[r2SCAN] YbMoO4Cl (P-1), at 300 K: intragranular κ_lat along the a axis (grain size 100 nm) = 1.9 W/(m·K), phonon thermal conductivity in the b direction inside one 100 nm grain = 2.1 W/(m·K), c-axis κph within one 100 nm crystallite = 1.9 W/(m·K)
[r²SCAN+U] CrZnAgF6 (P-31c, No. 163), absolute temperature 300 K: intragranular κ_lat along the a axis (grain size 100 nm) = 1.8 W/(m·K), phonon thermal conductivity in the b direction inside one 100 nm grain = 1.8 W/(m·K), c-axis κph within one 100 nm crystallite = 0.87 W/(m·K)
[r2SCAN] BiLaO4 (C2/c, No. 15), absolute temperature 300 K: intragranular κ_lat along the a axis (grain size 100 nm) = 3.8 W/(m·K), phonon thermal conductivity in the b direction inside one 100 nm grain = 2.5 W/(m·K), c-axis κph within one 100 nm crystallite = 3.4 W/(m·K)
[r2SCAN] Ca2(BO3)Cl (P21/c), at 300 K: intragranular κ_lat along the a axis (grain size 100 nm) = 3.2 W/(m·K), phonon thermal conductivity in the b direction inside one 100 nm grain = 3.0 W/(m·K), c-axis κph within one 100 nm crystallite = 2.4 W/(m·K)